Task: estimate the optB88-vdW//rev-vdW-DF2 result for CH₃N* → CH₃* + N* on Ir(111) (remark: the same calculation in rev-vdW-DF2 missed its lab check).
Answer: activation barrier from the adsorbed reactant 1.79 eV

Task: estimate the B2GP-PLYP-D3(BJ)//ωB97X-D3(BJ) result for gaseous HfF2(NMe2)2 (name: bis(dimethylamido)difluorohafnium) (remark: not checked against measurements; the ion is at best metastable; a dipole-bound anion wouldn't show in this basis).
Answer: adiabatic electron affinity -0.19 eV

Task: estimate the r2SCAN ΔSCF on r2SCAN+rVV10 geometries result for a Si atom (in ClSi; bonded to Cl, and to 3 Cu of the surface) of reacted SiCl2 (split into ClSi (on Cu) and Cl (on Cu)) on pristine Cu(111) (coverage 1.14 per nm²) (remark: its lab check passed, but had no case like this; other products may be lower).
Answer: core-level Si 2p3/2 binding energy (from the Fermi level, calibrated to one measured line) 99.63 eV

Task: estimate the r2SCAN-D4//ωB97X-D3(BJ) result for the gas-phase dissociative electron attachment e⁻ + Ir(C5Me5)(CO)2 → Ir(C5Me5)(CO)⁻ + CO (remark: not checked against measurements).
Answer: thermochemical threshold energy at 0 K 1.68 eV

Q: What does HSE06 give for an Al interstitial (Alᵢ) in ordered Hf₀.₅Zr₀.₅O₂ (space group P1̄, #2) (an ordered alloy, with the pure elements as reservoirs) (remark: a lower state may be missing; not checked against measurements)?
A: The formation energy with Fermi level in mid gap is -1.13 eV, the most stable charge with Fermi level in mid gap is 3 e, the formation energy with Fermi level at valence band top (charge +3) is -9.31 eV and the formation energy with Fermi level at valence band top (charge +1) is -0.46 eV.

Task: estimate the r2SCAN result for an O vacancy holding one H (charge 0; as H on metal; the missing O was bonded to 2 In and 1 Ga; nearest metals Ga at 1.7 Å, In at 1.9 Å, Ga at 3.3 Å, In at 3.4 Å and Zn at 3.7 Å) in amorphous InGaZnO4 of low density (4.75 g/cm³) (remark: not checked against measurements; a learned potential made the glass; this form is never the stable one in HSE06).
Answer: standard deviation of the whole ESR pattern from In, Ga and H hyperfine splittings 668.8 mT, standard deviation of the whole ESR pattern from In, Ga and H hyperfine splittings (without the nucleus that adds most) 27.9 mT and participation ratio of the spin (as a share of a cell of about 170 atoms) 0.020

Task: estimate the r2SCAN+rVV10//rev-vdW-DF2 result for the reaction NbH3(cyclo[CCHCHCHCH])(Cp)* → NbH3(Cp)* + cyclo[CCHCHCHCH]* on Si-terminated NbSi2(10-12) (remark: this method puts whole depositions too far uphill; the surface itself rearranges).
Answer: reaction energy (each species adsorbed separately) -1.24 eV

Q: What does PBEsol on HSE06 geometries give for N replacing O adjacent to C replacing Si (N_O–C_Si) in alpha-quartz SiO₂ (space group P3₂21, #154) (charge 0, spin 1/2, about C1 symmetry, nucleus: N with 1 C at 1.43 Å and 1 Si at 1.74 Å, part of the defect and with the most spin)?
A: The isotropic ¹⁴N hyperfine coupling a is 22.1 MHz, the axial ¹⁴N hyperfine coupling b (A∥ = a + 2b) is 37.7 MHz, the quadrupole coupling eQVzz/h of ¹⁴N is -5.28 MHz and the net spin on the atom (in its Voronoi cell) is 0.785 electrons.